Co4Pt2Al3Ga3 (space group Pmmm), 2 + 2 superlattice / r²SCAN / avg. distance from Al to its 13 NNs: 2.649 Å